First-principles data

PBEsol+SOC gives Mg4CoCu3 (P4/mmm, no. 123) an average DOS within approximately ±0.4 eV of the Fermi level of 0.485 states/eV per atom, a largest atomic spin magnetic moment of 0.913 Bohr magnetons and a largest magnitude of the atomic orbital moment μL of 0.087 Bohr magnetons.